First-principles data

crystal; symmetry; system; functional; result; experiment
In2WOF5; I4mm; -; PET-OMat-S (machine-learned potential); lowest optical phonon at the zone centre (negative if imaginary) -44.17 cm⁻¹; -
AlBa2GeP; P21/m; -; PET-OMat-S (machine-learned potential); lowest optical phonon at the zone centre (negative if imaginary) 47.20 cm⁻¹; -
GaMo3C2; P63/mmc; -; PET-OMat-S (machine-learned potential); lowest optical phonon at the zone centre (negative if imaginary) 55.53 cm⁻¹; -
PtLa2Sb2; P63/mmc; -; SevenNet-l3i5 (machine-learned potential); lowest optical phonon at the zone centre (negative if imaginary) -41.89 cm⁻¹; -
Cu3SO4F; P-43m; -; SevenNet-l3i5 (machine-learned potential); lowest optical phonon at the zone centre (negative if imaginary) 54.66 cm⁻¹; -
AlGaPd2Co2Mn2; P-4m2; -; PET-OMat-S (machine-learned potential); lowest optical phonon at the zone centre (negative if imaginary) 89.32 cm⁻¹; -
Al2B2NAs3; Amm2; -; PBEsol; lowest optical phonon at the zone centre (negative if imaginary) -550.4 cm⁻¹; -
NaNCO; R3m; -2.4% biaxial strain in the (0001) plane; PBEsol; "lowest optical phonon at the zone centre (negative if imaginary) 123.7 cm⁻¹; mean electronic relative permittivity 2.234; long-wavelength refractive index (mean over directions) 1.495; birefringence (extraordinary less ordinary index) 0.262"; unstrained NaNCO (F5_1 type, R3m): refractive index 1.389 (at 589 nm, in the basal plane)
HfScSrBaO6; F-43m; -; SevenNet-0 (machine-learned potential); lowest optical phonon at the zone centre (negative if imaginary) -112.7 cm⁻¹; -
ZnNi9Sb2; P4/mmm; -; PBEsol; lowest optical phonon at the zone centre (negative if imaginary) 90.60 cm⁻¹; -
ZnHg5Se3Te3; P3m1; -; Stillinger-Weber (force field); lowest optical phonon at the zone centre (negative if imaginary) 21.09 cm⁻¹; -
BeCdHgSe3; Cm; -; PBEsol; lowest optical phonon at the zone centre (negative if imaginary) 30.93 cm⁻¹; -